LAK on r²SCAN geometries run on a-InGaZnO4 (cooling rate 3 K/ps), In atom (bonded to 6 O at 2.13 to 2.33 Å), defect-free quenched configuration #8 (remark: such values missed their lab check, which had only other elements; a learned potential made the glass) finished: quadrupole coupling C_Q of ¹¹⁵In = -143 MHz
r²SCAN on r²SCAN+rVV10 geometries run on amorphous SiO2 with 4.1 OH groups/nm², surface O atom (bonded to Si, and to Hf of the adsorbate; 0.4 Å below the adsorbate-free surface's top heavy atom) beside the adsorbed product of the step O-H* + O-Hf(NEtMe)3* → (O)2Hf(NEtMe)2* + HNEtMe (earlier: Hf(NEtMe)4 binds at O-H and loses NEtMe as HNEtMe), θ = 0.69 nm⁻² (remark: one small patch, and a learned potential made the glass; the surface is metastable, as it has a lower form; the product may have lower forms) finished: Bader charge of O (ground state) = -1.48 e, Bader charge of O (with the core hole, counting its charge) = -0.83 e
DD-r²SCAN run on monoclinic HfO2 in P21/c, Nb on Hf's site next to a vacancy of O, on the O site with 3 Hf neighbours at a mean 2.08 Å, net spin 1 μB at charge -2 and 2 μB at charge -3, in a metastable form at charge -2 (remark: a lower electronic state was found; the spin is unsure; the host also self-traps holes; such values missed their lab check) finished: emission width at 0 K (hole capture at charge -3) = 0.43 eV
optB88-vdW//r²SCAN+rVV10 run on clean (0001) facet of Ru, reaction Ru(PhEt)(Et-chd) → Ru(PhEt)* + Et-chd* (Ru(PhEt)(Et-chd) = (1-ethyl-1,4-cyclohexadiene)(ethylbenzene)ruthenium) at a full inhibitor layer of butylphosphonic acid (bound by BuPO3H2 → PC4H10O3* + ½ H2; 5.7 per nm²), less one molecule per cell,, A = 1.57 nm² per cell (remark: not checked against measurements; from a constrained structure, not a true saddle; its electronic state is in doubt; the inhibitors move aside, over an unknown barrier; the reference layer relaxed to a lower form) finished: transition-state energy (relative to the separated reactants) = 7.10 eV, activation barrier (from the adsorbed state) = 8.11 eV, shift of the transition-state energy by the inhibitor (inhibited less uninhibited surface, each at its best site) = 8.92 eV